First-principles data

wurtzite AlN (space group P63mc), Si on Al's site next to Y on Al's site, charge +1, atom: Y with 5 N at 2.15 to 2.88 Å, part of the defect / r2SCAN ΔSCF (remark: such values missed their lab check, which had only other elements) / ΔE$_B$(Y 3d) relative to Y_Al (q = 0): 0.59 eV / initial-state Y 3d binding-energy shift with respect to the Y_Al defect with charge 0: 0.59 eV / final-state screening term in ΔE$_B$(Y 3d) relative to Y_Al(q = 0): 0.00 eV
TiSi2 (space group Fddd), randomly placed Ga atoms on Si sites, 11.9 per 100 lattice sites, or 18% of the Si sites / LDA on PBEsol geometries / Fermi-level DOS per atom: 0.50 states/(eV atom)
amorphous Ga-Zn oxide (Ga:Zn = 5:1), O atom (bonded to 3 Ga at 1.87 to 2.04 Å), defect-free, quenched sample 5 / LAK on r2SCAN geometries (remark: such values missed their lab check; a learned potential made the glass) / ¹⁷O QCC (C_Q): 4.56 MHz
amorphous In-Ga-Zn oxide (In:Ga:Zn = 3:2:1), In atom (bonded to 6 O; 3.96 Å from the defect) at an O vacancy with two H 2.1 and 4.1 Å away (charge +2; as one H on metal and a hydroxyl; the missing O was bonded to 1 In and 2 Ga; the metals nearest to the vacant site are Ga at 2.4 Å, In at 2.5 Å, Ga at 2.6 Å, In at 3.2 Å and In at 3.3 Å) / LAK on r2SCAN geometries (remark: such values missed their lab check, which had only other elements; a learned potential made the glass) / quadrupole coupling constant C_Q of ¹¹⁵In: 130 MHz
bare InAs(110) surface, Cl atom (bonded to In of the surface) of the adsorbed product of the step MoO2Cl2 → MoO2Cl* + Cl*, coverage 0.64 × 10¹⁴ cm⁻² / HSE06 ΔSCF on r2SCAN+rVV10 geometries (remark: its lab check passed, but had no case like this; the product may have lower forms) / E$_B$(Cl 2p3/2) (adsorbate-free surface E$_{vac}$ = 0, calibrated to one experimental line): 202.41 eV
m-hafnium(IV) oxide, Nb-Al pair (NbHf–AlHf), -1 charge state, S = 1/2, symmetry close to C1 / r2SCAN on HSE06 geometries / integrated spin density summed over all Al sites: 0.00 electrons / integrated spin density summed over all Hf sites: 0.06 electrons / integrated spin density summed over all Nb sites: 0.73 electrons / integrated spin density summed over all O sites: 0.20 electrons
Ge substituting for Al at the Σ3 (112)[1$\bar{1}$0] symmetric tilt grain boundary in RhAl with the CsCl structure, solute on the most highly compressed Al site, 0.87 nm² of boundary per solute atom / r²SCAN (remark: not checked against measurements) / segregation energy relative to a substitutional site in bulk RhAl (negative = favorable segregation): -0.27 eV
In-Ga-Zn oxide (amorphous, 1:2:1 metal atomic ratio), In atom (neighbours O at 2.11, 2.12, 2.17, 2.24 and 2.44 Å; nearest metal Ga at 3.10 Å; 2.47 Å from the defect) at an O vacancy with one H 3.4 Å away (charge 0; as H on metal; the missing O was bonded to 1 In, 2 Ga and 1 Zn; the metals nearest to the vacant site are In at 1.8 Å, Zn at 2.0 Å, Ga at 2.5 Å, Ga at 3.2 Å and Ga at 3.3 Å) / r²SCAN (remark: not checked against measurements; a learned potential made the glass; this method's Ga and In couplings were 30 to 70% too small in two measured radicals; the isotropic part lacks core polarization; this form is never the stable one in HSE06) / isotropic part of the ¹¹⁵In hyperfine tensor: 55.3 MHz / weakest principal hyperfine coupling to the indium-115 nucleus: 53.8 MHz / ¹¹⁵In A-tensor principal value (middle by absolute value): 54.0 MHz / principal ¹¹⁵In hyperfine coupling constant of greatest magnitude: 57.9 MHz
otherwise clean Si(001)-2×1, reaction SnCl3* → SnCl2* + Cl* (decomposition of an adsorbed fragment; the group's Cl moves to a surface Si atom that is three or more bonds from its site, and its Sn atom bonds to a surface Si atom that is three or more bonds from its site) at neighbouring atoms of two dimers in one row (Si-SnCl3 and Si-Cl), computational cell spanning 2.36 nm^2 / r2SCAN+rVV10 (remark: the surface rearranged as it relaxed) / saddle-point distance R(Cl···Si) of the bond formed in the reaction: 2.10 Å / saddle-point distance R(Sn···Si) of the bond formed in the reaction: 4.05 Å / saddle-point distance R(Sn···Cl) of the bond broken in the reaction: 4.74 Å
the reaction (CH3)3CNH2* → CH3C(CH2)(CH3)NH2* + H* on Rh(111) precovered with 3.0 CH2CHCH2 per nm², 1.01 nm² cell / harmonic transition-state theory on r2SCAN+rVV10//rev-vdW-DF2 (remark: the same calculation in rev-vdW-DF2 missed its lab check on clean surfaces' barriers; the layer rearranges into a higher form than its reference, and a lower one may exist; the slab's lower magnetic state isn't used; may be too fast, as any rise to the separated fragments isn't counted) / decadic logarithm of the forward rate coefficient in s⁻¹ at 200 °C: 4.6 / decadic logarithm of the forward rate coefficient in s⁻¹ at 300 °C: 6.0 / decadic logarithm of the forward rate coefficient in s⁻¹ at 400 °C: 6.9
sphalerite-type AlN with Be and Ge occupying 8.33% and 8.33% of the cation sublattice, respectively, zero stress, one Al$_{40}$Be$_4$Ge$_4$N$_{48}$ special quasirandom structure (SQS) / r2SCAN+rVV10 / crystal volume per cation-sublattice site: 20.46 Å^3
Mn replacing Si at the Σ5 (310) symmetric tilt boundary about [001] in fluorite-structured NiSi$_2$, solute on the Si site 1.2 Å away from the interface plane, boundary area of 0.92 nm² per solute atom / r²SCAN (remark: not checked against measurements) / segregation energy relative to a substitutional site in bulk NiSi$_2$ (negative = favorable segregation): 0.03 eV